[r²SCAN] TaNb₂Zn (space group P4/mmm): Nb quadrupolar coupling constant CQ (absolute value) = 36.0 MHz, highest NQR transition frequency for Nb = 6.00 MHz, EFG tensor eigenvalue Vzz for Zn = -1.71 ×10²¹ V/m², EFG asymmetry parameter η at the Zn site = 0.00, Zn quadrupolar coupling constant CQ (absolute value) = 5.05 MHz, highest NQR transition frequency for Zn = 1.51 MHz
[r²SCAN] K₃Tl(SeO₃)₂ (space group P-3): conduction-band effective mass = 1.20 m_0
[r²SCAN] ScTiTaO₆ (space group P4₂nm): Ti–O nearest-neighbor distance = 1.96 angstrom, Ta–O nearest-neighbor distance = 1.97 angstrom, Sc–O nearest-neighbor distance = 2.08 angstrom
[r2SCAN+rVV10] CsNaPdAs2 (space group Cmcm): conduction-band effective mass = 0.93 m_0
[r²SCAN] VCrMnAl (space group F-43m): atomic volume = 13.1 Å3/atom
[r²SCAN] Ca₇Ni₄Sn₁₃ (space group P4/m): mean Bader atomic volume of calcium = 14.8 Å^3, mean Bader atomic volume of nickel = 17.5 Å^3, mean Bader atomic volume of tin = 31.0 Å^3
[r²SCAN] CoCr4Te8 (space group P-3m1): total magnetic moment per atom = 0.90 μB per atom
[r²SCAN] MgPt (space group P4/mmm): bulk modulus B0 = 138 GPa
[r²SCAN] Ti₂NiIr₂AuAl₂ (space group P-4m2): bulk modulus B0 = 199 GPa
[r²SCAN] Ca₅Ga₂Sb (space group I4/mcm), 121Sb Mössbauer spectrum: chemical isomer shift of antimony with respect to InSb = 1.21 mm/s, antimony nuclear quadrupole coupling e²Qq = 0.44 mm/s
[r²SCAN] LaY2Co2 (space group C2/c): EFG tensor eigenvalue Vzz for La = -5.15 ×10²¹ V/m², EFG asymmetry parameter η at the La site = 0.08, La quadrupolar coupling constant CQ (absolute value) = 25.7 MHz, highest NQR transition frequency for La = 5.50 MHz, EFG tensor eigenvalue Vzz for Y = -5.40 ×10²¹ V/m², EFG asymmetry parameter η at the Y site = 0.30
[r²SCAN] Rh6PtAl (space group C2/m): mean Bader atomic volume of rhodium = 15.0 Å^3, mean Bader atomic volume of platinum = 15.8 Å^3, mean Bader atomic volume of aluminum = 5.3 Å^3
[r²SCAN] Cs₃HgSn₄ (space group Pmmn): DOS(EF) = 0.39 per eV per atom
[r²SCAN] manganese(II) iodate (space group P2₁): CB effective mass me* at 3° from the a* direction = 3.3 m_0, conduction-band effective mass normal to that direction = 1.5 m_0
[r²SCAN] Ca₂AgAl₇ (space group P-4m2): shear modulus = 37.9 GPa, tensile modulus = 95.0 GPa, Poisson ratio (ν) = 0.25, calculated density = 3.02 g cm⁻³, bulk modulus (K) = 63.5 GPa, universal anisotropic index = 0.31
[HSE] KPtPaS3 (space group Cmcm): computed energy gap = 1.44 eV
[HSE] Cu₄Mo₅O₁₇ (space group P-1): computed minimum direct band gap = 1.70 eV, computed band gap including spin-orbit coupling = 1.65 eV
[r2SCAN+rVV10] C₂₂H₁₄Cl₂F₄N₆O₂Zn (space group C2): mean Bader atomic volume of fluorine = 15.3 Å^3
[r²SCAN] LaPt₄B (space group P6/mmm): computed energy gap = 0.00 eV
[r²SCAN] SrPd₂As (space group Pnma): number of electrons in occupied 4d states per Pd atom = 9.5, occupied Pd 4d band center relative to the Fermi level = -3.00 eV, number of electrons in occupied 4s states per As atom = 1.6, occupied As 4s band center relative to the Fermi level = -11.69 eV, number of electrons in occupied 4p states per As atom = 4.0, occupied As 4p band center relative to the Fermi level = -3.72 eV
[r2SCAN+rVV10] ReCl6 (space group R-3): hyperbolic spectral bandwidth Δ(ħω) = 0.00 eV, mean interband ε″ (800–2500 nm) = 2.4
[r²SCAN] Ni₂Rh₅Pt (space group I4/mmm): shear modulus = 129 GPa, tensile modulus = 331 GPa, Poisson ratio (ν) = 0.28, calculated density = 12.9 g cm⁻³, bulk modulus (K) = 254 GPa, universal anisotropic index = 0.40
[r²SCAN] Zr₂CuSi₄ (space group Cmcm): atomic volume = 16.0 Å3/atom
[r²SCAN] Sc₂Mg₂AgAu₂Zn (space group P-4m2): hyperbolic spectral bandwidth Δ(ħω) = 0.00 eV, mean interband ε″ (800–2500 nm) = 35